{"compound": "W(CO)6 on the bare (110) surface of rutile TiO2", "system": "non-dissociative adsorption, θ = 0.87 nm⁻²", "method": "r2SCAN+rVV10", "remark": "not checked against measurements; depends on the slab's thickness", "adsorption energy (negative if bound) [eV]": -0.91}
{"compound": "clean MgO(100) surface", "system": "ligand transfer O* + BBr3 → O-BBr2* + Br*, which hands Br to a top Mg atom (originally bonded to 5 O), lateral cell area of 1.41 nm²", "method": "ωB97M-V//r2SCAN+rVV10", "remark": "not checked against measurements; the ligand ends on another atom", "ΔE from the separated reactants to the product [eV]": -1.78}
{"compound": "HfSiO4", "space_group": "I41/amd", "system": "F on O's site next to a vacancy of Hf, charge -3, atom: Hf with 7 O at 1.96 to 2.33 Å and 1 F at 2.40 Å, 2.4 Å from the defect", "method": "HSE06 ΔSCF on r2SCAN geometries", "remark": "such values missed their lab check, which had only other elements; the frozen core may make Hf's shifts 10 to 20% too large", "ΔE_B(Hf 4f) relative to the perfect crystal [eV]": -0.71}
{"compound": "C migration along the Σ9 (221)[1-10] symmetrical tilt grain boundary in fcc Au", "method": "r2SCAN", "remark": "this method missed its lab check", "activation energy Q for diffusion parallel to [1-10], incl. any defect formation [eV]": 0.43, "activation energy Q for diffusion parallel to [11-4], incl. any defect formation [eV]": 0.70, "activation energy difference relative to bulk diffusion, along the easiest direction [eV]": -0.09, "lowest grain-boundary diffusion activation energy relative to bulk, including the segregation energy [eV]": -0.67}
{"compound": "Al2O3 on In3GaZn2O8 (both amorphous)", "system": "O atom (bonded to 1 H at 0.98 Å, 1 Ga at 1.97 Å, 1 Zn at 2.02 Å and 1 In at 2.42 Å; bonded to the added H; 1.6 Å into the amorphous In3GaZn2O8 from the interface) at an In vacancy with added H (charge +1; spin moment 1 μB; 1.6 Å into the amorphous In3GaZn2O8 from the interface) in a stack", "method": "HSE06", "remark": "one small model of the interface; the passivant doesn't stay bonded at the defect", "ground-state IAO charge of O [e]": -0.83}
{"compound": "amorphous SiO2 with 4.1 OH per nm²", "system": "band of the O-H stretch of hydrogen-bonded OH bonded to Si (the highest in wavenumber of 3 such; one mode per cell) at the reacting site after the step O-H* + SiMe3(NEt2) → O-SiMe2(NEt2)* + CH4, 1.5 nm² cell", "method": "PBEsol", "remark": "one small patch, and a learned potential made the glass; the product may have lower forms", "d_avg of the bonds involved in the stretching mode [Å]": 1.007}
{"compound": "amorphous In-Ga-Zn-O (In:Ga:Zn = 2:1:2)", "system": "O atom (bonded to 3 In; 3.30 Å from the defect) at interstitial H (charge -1; as H on metal; nearest metals Ga at 1.6 Å, Ga at 1.9 Å, Zn at 3.1 Å, In at 3.1 Å and Ga at 3.4 Å)", "method": "LAK on r2SCAN geometries", "remark": "such values missed their lab check; a learned potential made the glass; usually not the lowest form at this charge; includes a lasting rearrangement of the glass", "electric quadrupole coupling constant C_Q of the O-17 nucleus [MHz]": 3.57}
{"compound": "MgZnO2 (Pmc21) with Hf on 3.12% of the Mg sites (6.6×10²⁰ cm⁻³)", "system": "ordered alloy, periodic array of neutral dopants, at the undoped r2SCAN lattice, no spin-orbit coupling", "method": "LAK on r2SCAN geometries", "remark": "the same calculation in HSE06 missed its lab check", "Burstein–Moss shift of the undoped host at the same electron concentration in the rigid-band approximation [eV]": 1.094, "optical effective mass of the undoped host in the rigid-band approximation at the same electron concentration [mₑ]": 0.505, "unscreened Drude plasma frequency of the pure host with equivalent rigid-band electron doping [eV]": 1.90}
{"compound": "hydroxylated m-ZrO2(-111) at a bridging OH coverage of 4.5 nm⁻²", "system": "surface Zr atom (bonded to 6 O, and to N of the adsorbate; 1.5 Å below the adsorbate-free surface's top heavy atom; one of 2 alike) beside intact adsorbed Sn(NMe2)4, adsorbed at a surface density of 0.75 × 10¹⁴ per cm²", "method": "HSE06 ΔSCF on r2SCAN+rVV10 geometries", "remark": "its lab check passed, but had no case like this; its calibration, in a metal, may not carry over; a bond of the surface opens; less sure, as electrons probably drifted into a level that the hole pulls down; less sure for a transition metal in a compound", "E_B(Zr 3d5/2) (adsorbate-free surface E_vac = 0, calibrated to one experimental line) [eV]": 186.07}
{"compound": "HfZrO4", "space_group": "Pc", "system": "Zr-site Y, polar orthorhombic phase, Hf and Zr in alternate (001) planes, charge 0, spin 1/2, about C1 symmetry, nucleus: O with 2 Hf at 2.11 to 2.16 Å, 1 Y at 2.38 Å and 1 O at 2.39 Å, with the most spin", "method": "PBEsol on HSE06 geometries", "remark": "a lower, rearranged state exists", "isotropic part of the ¹⁷O hyperfine tensor [MHz]": -24.4, "anisotropic ¹⁷O hyperfine coupling constant b (A∥ = a + 2b) [MHz]": -69.7, "¹⁷O C_Q [MHz]": -6.94, "integrated spin magnetization in the atom's Voronoi volume [electrons]": 0.460}
{"compound": "gaseous RhCp(CO)(NCMe)", "system": "name: (acetonitrile)(carbonyl)(cyclopentadienyl)rhodium", "method": "B2GP-PLYP-D3(BJ)//ωB97X-D3(BJ)", "remark": "not checked against measurements; the ion may have a lower form", "AEA (anion rearranges) [eV]": 0.56}
{"compound": "V_O with NH added near the interface between amorphous SiO2 and β-Ga2O3(-201)", "system": "β-Ga2O3, 1.0 Å from interface 1", "method": "HSE06", "remark": "one site in one model; not checked against measurements", "passivation reaction energy (negative if exothermic) exchanging atoms with N2 molecules and H2 molecules (Fermi level at mid-gap of β-Ga2O3) [eV]": -1.42, "passivation reaction energy (negative if exothermic) from NH3, releasing H2 (Fermi level at mid-gap of β-Ga2O3) [eV]": -0.30}